At the r2SCAN level, an O atom (bonded to 2 In, 1 Ga and 1 Zn; 3.62 Å from the defect) at an O vacancy holding one H (charge +1; as H on metal; the missing O was bonded to 3 In; nearest metals In at 2.1 Å, In at 2.1 Å, In at 2.2 Å, Zn at 2.9 Å and Ga at 3.4 Å) in amorphous phase of InGaZnO$_4$ (3 K/ps quench) (remark: not checked against measurements; a learned potential made the glass; without the cell's charged background, about 0.2 eV higher per unit of positive charge; with the core hole its sign may differ) shows an initial-state O 1s core-level shift (CLS) from the mean O binding energy in the defect-free film of 0.34 eV and an initial-state contribution to the O 1s binding energy shift, referenced to the same atom with no defect present of 0.17 eV.